Simulation summary

Within r2SCAN+rVV10, (Sr, Sn)-codoped w-GaN with Sr on 12.5% and Sn on 12.5% of cation sites (no applied stress, one SQS realization with cell contents Ga36Sr6Sn6N48) is found to have a Bader charge of Ga (average) of 1.64 e, a Bader charge of Sn (average) of 2.00 e, a Bader charge of Sr (average) of 1.44 e and a Bader charge of N (average) of -1.66 e.
Within r2SCAN+rVV10, layered hexagonal (held flat) GaN with B on 4.17% of the cation sites (stress-free, one quasi-random Ga46B2N48 cell) is found to have a Bader charge of Ga (average) of 1.70 e, a Bader charge of B (average) of 2.26 e and a Bader charge of N (average) of -1.72 e.
Within r2SCAN+rVV10, scandium-doped GaN, hexagonal BN-like polymorph with planarity enforced, 25% cation-site doping (epitaxially strained to the (0001) plane of the wurtzite phase at +3% biaxial strain, single Ga36Sc12N48 SQS) is found to have a Bader charge of Ga (average) of 1.69 e, a Bader charge of Sc (average) of 1.89 e and a Bader charge of N (average) of -1.74 e.
GaN held in the flat h-BN-type structure with 16.7% cation substitution by scandium arranged as complete [0001] columns (supercell of Ga40Sc8N48, σij = 0 for all components) was studied in r2SCAN+rVV10, where its Bader charge of Ga (average) equals 1.69 e, its Bader charge of Sc (average) equals 1.91 e and its Bader charge of N (average) equals -1.73 e.